Calculated properties

Ta at the Σ5 symmetric tilt grain boundary on the (210) plane with [001] tilt axis in fcc Rh, most stable site, one solute atom per 0.81 nm² by DFT (r2SCAN) => closest Ta-Rh separation at the solute atom 2.60 Å, Ta solute charge from Bader analysis 1.62 e, volume of the Voronoi polyhedron around the Ta solute 14.0 Å3